Simulation summary

compound & symmetry & system & experiment & theory & remark & result \\
\hline
CdSnAs$_2$(11$\bar{2}$0) surface & R$\bar{3}$m & 4.0 Å film & CdSnAs2 (I-42d): electron affinity = 4.9 eV & PBEsol & - & CBM depth below vacuum 3.95 eV \\
NbW$_2$Mo(010) surface & Imm2 & 4.5 Å film & - & rev-vdW-DF2 & - & workfunction 4.69 eV \\
ScAl$_2$P$_3$ & P$\bar{6}$m2 & - & - & MS2 & doubtful: the average over energy may be far from the value at the Fermi level itself, and can even change the other way & DOS within ~0.4 eV of E$_F$ 0.169 states/eV per atom \\
SnGeSi$_{14}$ & Amm2 & - & - & PET-MAD-S 1.6 (machine-learned potential) & - & B$_0$ 82 GPa \\
CdF2 & - & (111) film, about 10 Å thick, with Br for the outermost F & - & r²SCAN & - & E$_{vac}$ − E$_{VBM}$ 7.54 eV \\
MgZnSe2 & R3m & (11-20) surface, 4.0 Å film & - & HSE06@PBE & - & CBM depth below vacuum 2.99 eV \\
InS & P6$_3$/mmc & freestanding sheet, 1 layer & - & r2SCAN+D3(BJ) & - & average distance from each atom to its closest neighbor 2.521 Å; vertical distance between the top and bottom atoms 5.142 Å; a-axis lattice constant 3.864 Å \\
C15 HfNi$_2$ & Fd$\bar{3}$m & - & - & PBE & - & DOS within ~0.4 eV of E$_F$ 0.765 states/eV per atom \\
Ge$_3$Si$_3$N$_8$ & R$\bar{3}$m & point defect $\mathrm{V_{N}}^{×}$ (next to 3 Ge and 1 Si), 28-atom cell & - & PBE & - & mean outward displacement of first-shell atoms from the defect site 0.004 Å; maximum host-atom displacement 0.030 Å \\
GeSi$_2$O$_6$ & C2 & point defect $\mathrm{Ge_{Si}}^{×}$, 36-atom cell & - & HSE06@PBE & - & calculated max. energy gap near E$_F$ 6.439 eV; calculated highest occupied to lowest unoccupied eigenvalue gap 6.439 eV \\
TiSiO4 & P2 & In substituting for Ti (site 2 of 2), 1 in 6 & - & PBE & - & ΔE$_{sub}$ 7.42 eV \\
In$_2$Ga$_3$BAl$_2$P$_8$ & Pm & - & - & PBEsol & - & formation energy from the elements -0.29 eV/atom \\
Zn$_2$SeS & Cm & - & - & LDA & - & atomic volume 20.2 Å3/atom \\
In$_3$Al$_2$As$_5$ & Imm2 & - & - & LDA & doubtful: it includes the strain energy of another functional's geometry & formation energy from the elements -0.30 eV/atom \\
MgZnBr$_4$ & C2/m & freestanding sheet, 1 layer & - & HSE06@PBE & - & calculated minimum direct energy gap 4.832 eV \\
La$_2$Sn(10$\bar{1}$0) surface & P6$_3$/mmc & 19.7 Å film & - & optB88-vdW & - & DOS within ~0.2 eV of E$_F$ 1.157 states/eV per atom \\
WMo$_2$Si$_6$ & C222 & point defect $\mathrm{V_{Mo}}^{×}$, 36-atom cell & - & PBEsol & - & mean outward displacement of first-shell atoms from the defect site -0.072 Å; maximum host-atom displacement 0.114 Å \\
Li$_2$TaNbO$_6$ & R3 & point defect $\mathrm{V_{Li}}^{×}$ (site 1 of 2), 40-atom cell & - & PBEsol & - & net spin magnetisation per cell 1 μB; largest atomic spin magnetic moment 0.113 μB \\
WSiC$_2$ & R3m & point defect $\mathrm{B_{Si}}$, 1 in 7 & - & PBE & - & DOS within ~0.4 eV of E$_F$ 0.361 states/eV per atom \\
Cu4TiP2As2 & P4/mmm & neutral Ti vacancy, 36-atom cell, from the pure elements & - & r²SCAN & doubtful: it includes the strain energy of another functional's geometry & formation energy E$_f$ 3.60 eV \\
Bi$_3$SbSe$_2$Te$_4$ & Cm & freestanding sheet, 1 layer & - & HSEsol & - & calculated minimum direct energy gap 1.565 eV \\
SrCaTe$_2$(110) surface & P4/mmm & 19.4 Å film & - & PBEsol+D3(BJ) & - & E$_{vac}$ − E$_{VBM}$ 4.36 eV \\
MoSSe & P6$_3$mc & freestanding sheet, 4 layers & - & PBE+D3(BJ) & - & average distance from each atom to its closest neighbor 2.445 Å; vertical distance between the top and bottom atoms 21.89 Å; mean interlayer d-spacing 6.216 Å \\
GaAl2As2P & P3m1 & (11-20) surface, 7.9 Å film & - & LAK & doubtful: it includes the strain energy of another functional's geometry & surface energy γ 0.86 J/m^2 \\
3C-SiC & F-43m & Bi substituting for Si, 1 in 27 & - & PBE & doubtful & ΔE$_{sub}$ 5.77 eV \\
fcc Co & - & point defect $\mathrm{Co_{i}}^{×}$, 27-atom cell & - & PBEsol & - & maximum host-atom displacement 0.942 Å \\
Sr2ZrTiO6 & I4/m & (100) surface, 11.2 Å film & - & MACE-MPA-0 (machine-learned potential) & - & surface energy γ 0.90 J/m^2 \\
LiMg7 & P-6m2 & (11-20) surface, 4.8 Å film & - & MACE-MPA-0 (machine-learned potential) & - & surface energy γ 0.70 J/m^2 \\
Ta$_2$GaC & - & thin film exposing the (10$\bar{1}$0) face, about 8 Å thick (on the ordered crystal's own axes), with In for the outermost Ga & - & PBE & - & DOS within ~0.2 eV of E$_F$ 0.556 states/eV per atom \\
BN & P$\bar{6}$m2 & freestanding sheet, 5 layers & BN (cubic, F-43m): electron affinity = -0.3 eV & LDA & - & CBM depth below vacuum 1.80 eV \\
TaNbW$_2$O$_8$ & Cmm2 & - & - & r²SCAN & - & atomic volume 11.5 Å3/atom \\
InScZnO$_4$(11$\bar{2}$0) surface & R3m & 8.5 Å film & - & PBE & doubtful: it includes the strain energy of another functional's geometry & surface energy γ 1.12 J/m^2 \\